Calculated properties

crystal; symmetry; case; method; result
SnNbS3Se; P3m1, no. 156; N_S (site 6 of 6), substituted fraction x = 1/18; optB88-vdW; density of states within about 0.4 eV of the Fermi energy 0.357 states/eV per atom
Sn2AlPt9; P4/mmm, no. 123; neutral V_Pt (site 3 of 4), simulation box of 24 atoms; PBEsol; density of states within about 0.4 eV of the Fermi energy 0.438 states/eV per atom
Zn4TiZr; F-43m, no. 216; neutral V_Zr, simulation box of 24 atoms; r²SCAN+D3(BJ); "density of states within about 0.4 eV of the Fermi energy 0.491 states/eV per atom; spin polarisation in the vicinity of the Fermi level -0.23 %; maximum local spin moment 1.308 μ_B"
Ge4Si11C; Cm, no. 8; neutral V_Si (site 3 of 11), simulation box of 32 atoms; GFN1-xTB (tight binding); density of states within about 0.4 eV of the Fermi energy 0.319 states/eV per atom
GaCoFe4; P4/mmm, no. 123; -; BLYP; "density of states within about 0.4 eV of the Fermi energy 0.843 states/eV per atom; spin polarisation in the vicinity of the Fermi level -42.64 %; maximum local spin moment 2.595 μ_B"
Ni2Rh5; I4/mmm, no. 139; -; r²SCAN+rVV10; "density of states within about 0.4 eV of the Fermi energy 1.282 states/eV per atom; spin polarisation in the vicinity of the Fermi level -16.51 %; maximum local spin moment 0.923 μ_B"
Ba2Au3Zn4Ge; P-4m2; neutral Au interstitial, 30-atom cell; HSE06; density of states within about 0.4 eV of the Fermi energy 0.352 states/eV per atom
orthorhombic tungsten monoboride; -; Re_W, substituted fraction x = 1/14; PBEsol; density of states within about 0.4 eV of the Fermi energy 0.388 states/eV per atom